## hexagonal EuRaSi₄N₇ in P6₃mc, #186
r2SCAN results
depth of the opposite-spin VBM below the overall VBM: 0.16 eV
E_CBM(opposite spin) − E_CBM: 2.88 eV

## SrNi4As2 in Cmmm
r2SCAN results
resistivity–mean free path product along the worst axis: 18.3 ×10⁻¹⁶ Ω m²
current spin polarization: 22 %

## NaBa2TcN4 in Pmmn
r2SCAN results
Ba quadrupolar coupling constant CQ (absolute value): 68.8 MHz
Ba NQR frequency ν_NQR (highest line): 38.1 MHz
zz component of the Tc electric-field-gradient tensor in its principal axis system: -5.91 ×10²¹ V/m²
asymmetry parameter of the electric field gradient at Tc: 0.11
Tc quadrupolar coupling constant CQ (absolute value): 18.4 MHz
Tc NQR frequency ν_NQR (highest line): 3.07 MHz

## monoclinic VInZnF₆ in C2, #5
r2SCAN+U results
effective density of states in the valence band at room temperature: 2.3e+20 cm⁻³
energy separation to the next valence band of the same spin: 0.12 eV
separation of the valence-band edges of the two spin channels: 0.53 eV

## trigonal Na₂K₃RbAs₂ in P3m1, #156
r2SCAN+rVV10 results
electron DOS mass mde: 0.15 m_e
effective density of states at the conduction band edge at room temperature: 1.5e+18 cm⁻³
splitting between the lowest and second-lowest conduction bands: 2.08 eV
effective mass of holes: 2.8 m_e
hole DOS mass mdh: 4.3 m_e
effective density of states in the valence band at room temperature: 2.2e+20 cm⁻³

## GeSi2Se6 in C2/c
r2SCAN+rVV10 results
energy offset between the first and second valence bands: 0.21 eV

## monoclinic C₁₂H₈CoCuN₈O₄ in C2/c, #15
r2SCAN+rVV10 results
net spin moment: 0.12 μB per atom

## monoclinic In₅Au₂Sr₄ in P2/m, #10
r2SCAN results
nearest-neighbour spacing d(Au–Au): 2.92 Å
dNN(Au–In): 3.03 Å
nearest-neighbour spacing d(In–In): 3.03 Å
dNN(Sr–Au): 3.19 Å

## orthorhombic Rh₅MgSc₆ in Immm, #71
r2SCAN results
imaginary dielectric function ε2 (interband only) at 3 eV: 8.8
imaginary dielectric function ε2 (interband only) at 5 eV: 11

## orthorhombic FeLiNa₂N₂ in Ibam, #72
r2SCAN+rVV10 results
per-atom electron population of the occupied Fe(3d) states: 6.2
centroid of the occupied Fe 3d PDOS (EF = 0): -3.78 eV
per-atom electron population of the occupied N(2p) states: 4.4
centroid of the occupied N 2p PDOS (EF = 0): -3.65 eV

## monoclinic Cu₃Pd₄Ni₂ in C2/m, #12
r2SCAN results
E_f: -0.01 eV atom⁻¹

## orthorhombic PtNi₂Ti in Cmcm, #63
r2SCAN results
zz component of the Ti electric-field-gradient tensor in its principal axis system: -1.42 ×10²¹ V/m²
asymmetry parameter of the electric field gradient at Ti: 0.18
Ti quadrupolar coupling constant CQ (absolute value): 8.51 MHz
Ti NQR frequency ν_NQR (highest line): 1.82 MHz
zz component of the Ni electric-field-gradient tensor in its principal axis system: 2.31 ×10²¹ V/m²
asymmetry parameter of the electric field gradient at Ni: 0.45

## orthorhombic AgLa₄N in Pmmn, #59
r2SCAN results
Bader partial charge averaged over La sites: 0.90 e
Bader partial charge averaged over Ag sites: -1.81 e
Bader partial charge averaged over N sites: -1.79 e

## Ce4Rh12Si in Im-3m
r2SCAN results
CIELAB lightness L*: 77
a* coordinate in CIELAB color space: -2
CIE 1976 b* coordinate: -3
C*: 4

## rhombohedral AgYTe₂ in R3̄m, #166
r2SCAN+rVV10 results
energy offset between the first and second valence bands: 0.00 eV

## RhSnIrO6 in P42nm
HSE06 results
maximum magnitude of the atomic-sphere moment μ(Ir): 0.78 μB
maximum magnitude of the atomic-sphere moment μ(O): 0.12 μB

## monoclinic SiS₂ in P2₁/c, #14
r2SCAN+rVV10 results
b-axis hole effective mass: 1.4 m_e
hole effective mass along the a axis: 2.7 m_e
effective mass of holes along c*: 30 m_e

## Sr2Au3GaGe4 in P-4m2
r2SCAN results
reflectance at 450 nm: 48 %
reflectance at 550 nm: 54 %
reflectance at 633 nm: 52 %
reflectance at 650 nm: 53 %

## monoclinic SnRb₂SbH in P2₁/m, #11
r2SCAN+rVV10 results
electron DOS mass mde: 0.43 m_e
effective density of states at the conduction band edge at room temperature: 7e+18 cm⁻³
splitting between the lowest and second-lowest conduction bands: 0.42 eV
effective mass of holes: 0.57 m_e
hole DOS mass mdh: 0.75 m_e
effective density of states in the valence band at room temperature: 1.6e+19 cm⁻³

## triclinic C₂₂H₄F₈O₂ in P1̄, #2
r2SCAN+rVV10 shifted to the HSE06 gap results
principal refractive index at 589 nm (51° from a): 1.55
index of refraction at 589 nm along a principal axis tilted 35° from b: 2.18
589 nm refractive index for polarization 30° off the c-axis: 2.84

## AgAuSe in C2/m
r2SCAN results
shear modulus: 14.0 GPa
E: 36.6 GPa
Poisson's ratio: 0.31
density ρ: 9.22 g/cm³
B: 28.1 GPa
elastic anisotropy index Aᵁ: 1.5

## monoclinic InP₃O₉ in Cc, #9
HSE06 results
calculated band gap: 6.62 eV
measured: InP3O9 (phase not stated): band gap = 5.6 eV

## Cs3TbY2S6 in C2/m
HSE06 results
remark: 4f levels left out
calculated band gap: 3.04 eV

## triclinic C₈H₁₀BaN₄O₈ in P1̄, #2
r2SCAN+rVV10 results
per-atom electron population of the occupied Ba(5p) states: 6.0
centroid of the occupied Ba 5p PDOS (E_VBM = 0): -10.94 eV
per-atom electron population of the occupied C(2p) states: 2.2
centroid of the occupied C 2p PDOS (E_VBM = 0): -5.99 eV
per-atom electron population of the occupied O(2p) states: 4.8
centroid of the occupied O 2p PDOS (E_VBM = 0): -3.73 eV